| Compound | Symmetry | Theory | Formation energy [eV per atom] |
|---|---|---|---|
| Ba1 Sc2 Se6 Sr1 | Cm | MACE-MPA-0+D3(BJ) (machine-learned potential) | -1.65 |